Q: What does HSE give for AgAu$_3$Al$_4$O$_8$ (R$\bar{3}$m)?
A: The ρ$_{calc}$ is 8.741 g/cm^3, the nearest-neighbor distance averaged over all atoms is 1.955 Å, the lattice constant a is 5.804 Å, the lattice constant c is 18.26 Å and the mean distance d$_{avg}$ of the 2 nearest atoms from the Au site is 2.076 Å.

Q: What does HSE give for Ag$_3$SO$_4$F (P$\bar{4}$3m) ((001) in-plane biaxial strain of -2.4%)?
A: The ρ$_{calc}$ is 5.721 g/cm^3, the nearest-neighbor distance averaged over all atoms is 1.909 Å, the shortest F nearest-neighbour distance is 2.462 Å, the longest center-to-vertex distance in the F coordination polyhedron is 2.890 Å and the relative change in the (001) interplanar spacing is 4.044 %.

Task: estimate the r²SCAN+rVV10 result for PtP (R$\bar{3}$m).
Answer: ρ$_{calc}$ 11.48 g/cm^3, nearest-neighbor distance averaged over all atoms 2.363 Å, lattice constant a 3.920 Å, lattice constant c 14.74 Å and mean distance d$_{avg}$ of the 7 nearest atoms from the P site 2.612 Å

Q: What does r²SCAN give for Cr$_5$NiSe$_8$ (P2/m)?
A: The ρ$_{calc}$ is 5.771 g/cm^3, the nearest-neighbor distance averaged over all atoms is 2.532 Å, the lattice constant a is 6.398 Å, the unit cell dimension b is 3.659 Å, the lattice constant c is 11.69 Å and the interaxial angle β in the conventional cell is 91.11 °.

Task: estimate the HSE result for MgPb3Hg2Te6 (C2).
Answer: ρ$_{calc}$ 6.103 g/cm^3, nearest-neighbor distance averaged over all atoms 2.918 Å, lattice constant a 6.802 Å, unit cell dimension b 21.23 Å, lattice constant c 6.831 Å and interaxial angle β in the conventional cell 90.84 °

Task: estimate the GGA-PBEsol result for Hf$_2$MoCoIr$_2$Si$_3$ (Amm2).
Answer: ρ$_{calc}$ 12.49 g/cm^3, nearest-neighbor distance averaged over all atoms 2.463 Å, lattice constant a 3.845 Å, unit cell dimension b 10.64 Å, lattice constant c 6.376 Å and mean distance d$_{avg}$ of the 15 nearest atoms from the Hf site 2.948 Å

Task: estimate the r²SCAN+D3(BJ) result for CCl$_3$F$_3$Ge (C2/m).
Answer: ρ$_{calc}$ 2.377 g/cm^3, nearest-neighbor distance averaged over all atoms 1.714 Å, lattice constant a 11.97 Å, unit cell dimension b 9.344 Å, lattice constant c 6.204 Å and interaxial angle β in the conventional cell 92.63 °

Q: What does r²SCAN give for Co$_4$Ni$_3$ (I4/mmm)?
A: The ρ$_{calc}$ is 9.159 g/cm^3, the nearest-neighbor distance averaged over all atoms is 2.462 Å, the lattice constant a is 2.474 Å, the lattice constant c is 24.39 Å and the mean distance d$_{avg}$ of the 12 nearest atoms from the Ni site is 2.475 Å.